* Y-Pd-In compound Y5PdIn4 (space group P4/mmm, No. 123), (110) surface, 7.4-Å-thick slab: HSE06 hybrid DFT (remark: doubtful: it includes the strain energy of another functional's geometry) E_surf 1.0 J/m²